{"compound": "InAl₂P₃", "space_group": "No. 156", "system": "+0.5% (0001) biaxial strain", "method": "r²SCAN", "average volume per atom [Å³/atom]": 22.3}
{"compound": "trigonal LiNbO₃", "system": "+3.6% shear deformation between [0001] and [11̄00]", "method": "HSE", "calculated bandgap [eV]": 4.98, "experimental value": "unstrained LiNbO3 (R3c): optical gap 3.78 eV"}
{"compound": "CuHf3N4", "space_group": "Pm-3m", "method": "GGA-PBEsol", "ΔE_f [eV atom⁻¹]": -1.37}
{"compound": "HfNi₅", "space_group": "No. 65", "method": "GGA-PBEsol", "mean density of states in a window of roughly ±0.2 eV centred on E_F [states/eV per atom]": 1.021}
{"compound": "Ti4RhPd", "space_group": "P4/mmm", "method": "r²SCAN", "lattice constant a [Å]": 3.064, "c [Å]": 9.953, "mass per unit volume [g/cm3]": 7.124, "average nearest-neighbor distance ⟨d_NN⟩ [Å]": 2.706, "minimum first-shell distance around Pd [Å]": 2.729, "d_max from Pd to its first coordination shell [Å]": 3.393}
{"compound": "NbMo₄Pt₂Rh", "space_group": "No. 115", "method": "MACE-MPA-0 (machine-learned potential)", "average volume per atom [Å³/atom]": 16.0}
{"compound": "Sc₂AuAg", "space_group": "No. 123", "method": "OFR2", "ΔE_f [eV atom⁻¹]": -0.56}
{"compound": "ordered Hg₀.₂₅Zn₀.₇₅O", "space_group": "No. 115", "method": "r²SCAN", "ΔE_f [eV atom⁻¹]": -1.26}
{"compound": "ordered MgMnS₁.₅Te₀.₅", "space_group": "No. 6", "method": "HSEsol", "calculated minimum vertical band gap [eV]": 2.100, "directionally averaged hole effective mass (harmonic mean) [m_0]": 0.485, "maximum local spin moment [μB]": 4.374}
{"compound": "MoC", "space_group": "No. 63", "system": "pressurized to 8 GPa", "method": "r²SCAN", "d_max from Mo to its first coordination shell [Å]": 2.141, "volumetric change [%]": -4.789}
{"compound": "TaV", "space_group": "P4/nmm", "system": "4 + 4 superlattice", "method": "vdW-DF3-opt2", "mean density of states in a window of roughly ±0.4 eV centred on E_F [states/eV per atom]": 1.410}
{"compound": "ScNiAs", "space_group": "F-43m", "system": "on the lattice of ScPdAs", "method": "M06-HF", "calculated bandgap [eV]": 4.04}
{"compound": "Sc2TiSe4", "space_group": "Cmmm", "method": "DFT-LDA", "remark": "doubtful: it includes the strain energy of another functional's geometry", "ΔE_f [eV atom⁻¹]": -1.59}
{"compound": "WRu₂Ag", "space_group": "No. 40", "system": "lattice fixed to that of WRu₂Ir", "method": "r2SCAN+SOC", "calculated bandgap [eV]": 0.00}
{"compound": "NaGeSb", "space_group": "No. 160", "method": "PET-OMat-S (machine-learned potential)", "ΔE_f [eV atom⁻¹]": -0.20}
{"compound": "FeRh3Al2", "space_group": "P4/mmm", "system": "+3% uniaxial strain along [100]", "method": "PBEsol+DMFT", "calculated bandgap [eV]": 0.00}
{"compound": "half-Heusler HfRhAs", "method": "GGA-PBEsol", "bulk modulus K [GPa]": 167}
{"compound": "Sc₂C", "space_group": "No. 164", "system": "-0.5% (0001) biaxial strain", "method": "GGA-PBEsol", "lowest zone-centre optic mode frequency (negative when imaginary) [cm-1]": 212.4}
{"compound": "Ge₆SiC", "space_group": "No. 6", "method": "HSE", "mean density of states in a window of roughly ±0.4 eV centred on E_F [states/eV per atom]": 0.084}
{"compound": "Li₂LuYSe₄", "space_group": "No. 10", "method": "HSE", "calculated minimum vertical band gap [eV]": 2.495}
{"compound": "BeCd₂O₃", "space_group": "No. 44", "system": "-2.4% biaxial strain in (001), no Poisson relaxation", "method": "DFT-LDA", "calculated bandgap [eV]": 0.50}
{"compound": "CdAl2O4", "space_group": "P-42m", "method": "r²SCAN", "electron effective mass m* [m_0]": 0.37}
{"compound": "Lu₂N", "space_group": "No. 164", "method": "optB88-vdW", "remark": "doubtful: the cell isn't fully relaxed", "mean density of states in a window of roughly ±0.2 eV centred on E_F [states/eV per atom]": 0.960, "average Fermi velocity [10⁵ m/s]": 2.689}
{"compound": "ZrTiCo2Si2", "space_group": "Imma", "method": "HSE12s", "average volume per atom [Å³/atom]": 13.8}
{"compound": "ordered Rb₀.₅K₀.₅TlCl₂", "space_group": "No. 10", "method": "HSE", "average distance d_avg from Cl to the 6 nearest atoms [Å]": 3.258}
{"compound": "PtPd₂Ga", "space_group": "No. 69", "method": "HSE", "calculated bandgap [eV]": 0.00}
{"compound": "ZrPtO₄", "space_group": "No. 109", "method": "HSE", "lowest zone-centre optic mode frequency (negative when imaginary) [cm-1]": 102.8}
{"compound": "10H-SiC", "space_group": "No. 156", "system": "+0.5% (101̄0) biaxial strain", "method": "r²SCAN", "lowest zone-centre optic mode frequency (negative when imaginary) [cm-1]": 93.41, "average ε_∞": 6.636, "long-wavelength index of refraction (isotropic average)": 2.576, "experimental value": "unstrained SiC (phase not stated): electronic permittivity 6.6, refractive index 2.64 (at 632 nm)"}
{"compound": "Ti2Ni2GeSi", "space_group": "P4mm", "method": "r2SCAN-L", "average volume per atom [Å³/atom]": 13.7}
{"compound": "Rb₃AsSe₄", "space_group": "No. 217", "method": "PET-OMAD-S (machine-learned potential)", "average volume per atom [Å³/atom]": 34.1}
{"compound": "MgZn₂O₃", "space_group": "No. 164", "method": "rigid-ion Morse (force field)", "average volume per atom [Å³/atom]": 9.2}
{"compound": "NbMo₃", "space_group": "No. 225", "method": "r2SCAN+rVV10", "ΔE_f [eV atom⁻¹]": -0.09}